monoclinic MoTiN2 (C2, monoclinic) was studied in PET-OMat-S (machine-learned potential), where its cell volume per atom equals 9.9 Å^3/atom.
tetragonal MnCoNi6 (P4/mmm, tetragonal) was studied in PET-OMat-S (machine-learned potential), where its cell volume per atom equals 11.1 Å^3/atom.
hexagonal InGaSe3 (P6_3/mmc, hexagonal) was studied in DFT (PBE), where its cell volume per atom equals 25.9 Å^3/atom.
Within PET-OMat-S+D3(BJ) (machine-learned potential), Mg4Te3Se (P-43m) is found to have a cell volume per atom of 31.1 Å^3/atom.
TiNiSi2 (P4/mmm) was studied in BLYP, where its cell volume per atom equals 13.6 Å^3/atom.
Within DFT (PBE), trigonal YAl3N4 (P3m1, trigonal) is found to have a cell volume per atom of 12.4 Å^3/atom.
Cd2Hg2S3Se (P3m1) was studied in PET-OMat-S (machine-learned potential), where its cell volume per atom equals 27.5 Å^3/atom.
trigonal InAl2As3 (P3m1, trigonal) (-3% equibiaxial strain in (0001)) was studied in DFT (PBEsol), where its cell volume per atom equals 23.5 Å^3/atom.